DFT results

Crystal, System, Functional, Remark, Lower limit of lg(r_TiN(100)/r_Si3N4) at 150 °C, Upper end of the estimated range of log10 of the TiN(100)-to-Si3N4 uptake rate ratio at 150 °C
bare TiN(100) versus amorphous Si3N4 with 4.3 NH2 and 4.3 NH per nm², "initial uptake of bis(ethylcyclopentadienyl)ruthenium after the inhibitor butylamine (100 Pa; a full layer wherever it stays), precursor at 10 Pa", transition-state theory on optB88-vdW//r2SCAN+rVV10 (no better than guessing on published processes), "r2SCAN+rVV10 missed its lab check on sticking probabilities; first steps on ideal surfaces, not a film's selectivity; one patch of a glass that a learned potential made; the limits are for a further step that takes 1 s or no time; the slab has a lower form; this approach missed its lab check on selectivity; uptake on Si3N4 is rough; uptake on TiN(100) is rough", -31.6, -12.7